Calculated properties

| Compound | Symmetry | System | Theory | Remark | Result | experimental value |
|---|---|---|---|---|---|---|
| vanadium aluminum carbide MAX phase | - | - | PBEsol+DMFT | - | largest local d moment surviving at long times in the paramagnet 0.123 Bohr magnetons; instantaneous d-shell moment (maximum over sites) 1.790 Bohr magnetons; QP mass enhancement 1.213 | - |
| Au7Al3 | C2/m | - | MACE-MPA-0 (machine-learned potential) | - | wavenumber of the lowest-lying optical phonon at the Brillouin zone centre (negative if imaginary) 32.59 cm-1 | - |
| monoclinic CaSF | #12 | - | HSE06 | - | bulk modulus B 47 GPa | - |
| tetragonal SnCo4Sc5 | #123 | - | LDA | - | heat of formation -0.47 eV/atom | - |
| K2Ta2Se3S | P3m1 | - | PET-OMat-S (machine-learned potential) | - | elastic stiffness coefficient c44 38.69 GPa; Hill-averaged Poisson ratio 0.248; speed of sound (longitudinal, polycrystalline) 4.181 km/s; aggregate shear-wave velocity V_S 2.420 km/s; elastic Debye temperature θ_D 284.1 K | - |
| monoclinic MnMg2IBr5 | #8 | AFM, alternating (010) planes | vdW-DF2 | - | largest atomic spin magnetic moment 4.453 Bohr magnetons | - |
| triclinic Hg2Ag3CuSi2S8 | #1 | under 1.5 GPa | r2SCAN | - | electron effective mass 0.20 m0 | - |
| SnCdSeTe | - | nanosheet, in-plane ε_xx = ε_yy = -1% | PBEsol | doubtful | E_vac − E_VBM 4.57 eV | - |
| orthorhombic PtNiMo2 | #25 | under 2 GPa | SOGGA11 | - | volume 14.2 Å³ per atom | - |
| Cd2PbO4 | Pbam | - | optPBE-vdW | - | electronic DOS in a window of about ±0.4 eV centered on the Fermi energy 0.405 states/eV per atom | - |
| tetragonal PtPdTm2P2 | #115 | - | HSE06 | - | net magnetic moment μ 0.67 μB/atom | - |
| monoclinic In3GaN2Sb2 | #6 | under uniaxial strain of +2.4% in the [001] direction | HSE06 | - | calculated VBM–CBM gap 0.00 eV | - |
| MnPtS2 | R-3m | - | r2SCAN | doubtful: it relaxed to a cell whose proportions differ from the given one's by over 8% | net magnetic moment μ 0.81 μB/atom | - |
| ordered PbSe0.5Te0.5 | - | nanosheet | HSE06 | doubtful | E_vac − E_VBM 4.64 eV | - |
| tetragonal calcium titanate | #140 | shear strain of +2.25% between the [100] and [001] directions | r²SCAN0 | - | calculated E_g^dir 4.909 eV | unstrained CaTiO3 (orthorhombic perovskite, Pnma): smallest direct gap = 3.5 eV (Gamma-Gamma, approximate) |
| tetragonal LaGeBi2 | #123 | - | r2SCAN | - | volume 28.4 Å³ per atom | - |
| rhombohedral Sn2InPd3Sb6 | #148 | - | r2SCAN | - | crystallographic density D_x 7.821 g/cm3; mean NN distance 2.705 Å; unit cell dimension a 9.403 Å; lattice constant c 11.66 Å; ⟨d_NN⟩ (In site, 6-fold coordination) 2.978 Å | - |
| CsCl-type cesium bromide | #221 | - | PBEsol | - | volume 38.3 Å³ per atom | - |
| Cd3SiO | Imma | - | r2SCAN | - | electronic DOS in a window of about ±0.2 eV centered on the Fermi energy 0.149 states/eV per atom | - |
| Hf4Mn2Fe3Co3 | C2/m | - | r2SCAN | - | calculated VBM–CBM gap 0.00 eV | - |
| tetragonal perovskite strontium stannate | - | (001)-plane biaxial strain: -1.5% | HSE06 | - | unit cell dimension a 5.590 Å; lattice constant c 8.306 Å; crystallographic density D_x 6.508 g/cm3; mean NN distance 2.147 Å; shortest O nearest-neighbour distance 2.026 Å; longest O–X distance (X = first-shell neighbor) 2.076 Å | unstrained SrSnO3 (perovskite, Pnma): density = 6.434 g/cm³ (from unit-cell volume) |
| tetragonal VSc2AsO8 | #82 | under uniaxial strain of +2% in the [001] direction | HSE06 | - | unit cell dimension a 4.809 Å; lattice constant c 10.89 Å; crystallographic density D_x 4.532 g/cm3; mean NN distance 1.787 Å; shortest Sc nearest-neighbour distance 2.161 Å; longest Sc–X distance (X = first-shell neighbor) 2.335 Å | - |
| C8H8I4 | P21/c | on the lattice of C8H8Br4 | mBEEF | - | calculated VBM–CBM gap 2.85 eV | - |
| Ba2BiBr | R-3m | - | r2SCAN | - | elastic stiffness coefficient c33 23.00 GPa; elastic stiffness coefficient c44 15.15 GPa; Hill-averaged Poisson ratio 0.254; speed of sound (longitudinal, polycrystalline) 2.644 km/s; aggregate shear-wave velocity V_S 1.519 km/s; elastic Debye temperature θ_D 142.8 K | - |